| Compound | Space group | Method | Result |
|---|---|---|---|
| Zn3Ga | P63/mmc | GGA-PBEsol | volume 15.1 Å³/atom |
| CNb2SiV | Cmcm, #63 | r2SCAN meta-GGA | calculated band gap 0.00 eV |
| CsIBr2 | R-3m | r2SCAN+rVV10 | maximum zone-center phonon frequency without the nonanalytic correction 166 cm^-1; position of the strongest Raman peak between 120 and 400 cm⁻¹ 166 cm^-1; absolute Raman efficiency of the dominant line in the 120–400 cm⁻¹ window 1304.0 10⁻⁹ per cm and steradian; total Raman scattering efficiency in the 120–400 cm⁻¹ range (excluding LO modes) 1304.0 10⁻⁹ per cm and steradian; fraction of the full spectrum's integrated Raman intensity due to the strongest line from 120 to 400 cm⁻¹ 39 % |
| CaHgO2 | R-3m | r2SCAN meta-GGA | formation energy -1.92 eV/atom |